compound; method; remark; thermodynamic threshold energy at 0 K [eV]
gas-phase electron–CClI3 collision process yielding the CClI2⁺ fragment ion, a neutral I atom and 2 free electrons; PBE0-D3(BJ)//ωB97X-D3(BJ); -; 9.15
gas-phase electron–AsH(NH2) collision process yielding the As(NH2)⁺ fragment ion, a neutral H atom and 2 free electrons; PBE0-D3(BJ)//ωB97X-D3(BJ); not checked against measurements; 10.39